## SnSb4Te7 (P-3m1)
r²SCAN+rVV10 results
one-dimensional rms displacement of Sn atoms at 298 K: 0.119 Å
one-dimensional rms displacement of Sb atoms at 298 K: 0.126 Å
one-dimensional rms displacement of Te atoms at 298 K: 0.106 Å